Simulation summary

Formula, Symmetry, Case, Functional, Result
Zr4CN3, Pm-3m, -, DFT (PBEsol), intrinsic resistivity at 300 K 14 μΩ cm
hcp cadmium metal, -, -, DFT (LDA), N(E) within ~0.2 eV of EF 0.212 states/eV per atom; Fermi-surface average of vF 14.40 10⁵ m/s
tetragonal ordered Ga0.5Al0.5P, P-4m2, +2% biaxial strain parallel to (001), DFT (PBEsol), C13 59.09 GPa; C33 114.5 GPa; C44 62.75 GPa; strain energy 6.132 meV/atom; Hill-averaged Poisson ratio 0.246; polycrystalline longitudinal sound velocity 6.712 km s⁻¹
tetragonal GaB2N2P, I-4m2, -, HSE03, theoretical direct band gap 1.640 eV